At the optB88-vdW//r2SCAN+rVV10 level, Mo(CO)6 adsorbed on a full inhibitor layer of methanethiol (bound by MeSH → CH3S* + ½ H2; 8.1 per nm²), less one molecule per cell, on bare W(110) surface (1.48 nm² supercell) (remark: not checked against measurements; the reference layer relaxed to a lower form) shows a molecular adsorption energy (negative if bound) of -0.55 eV.